compound  symmetry  functional  strong optical absorption onset E_onset at 10 μm⁻¹ [eV]  reflectivity R(λ = 589 nm) [%]  refractive index n (λ = 589 nm)  extinction coefficient at 589 nm  refractive index n (λ = 193 nm)  extinction coefficient at 193 nm
GeSeTe  I2₁2₁2₁, No. 24  optB86b-vdW  1.431  37.20  3.110  1.707  1.392  1.950
ordered CaPb₂Te₁.₅Se₁.₅  Pmmm, No. 47  HSE06  2.220  38.99  4.303  0.305  1.241  2.039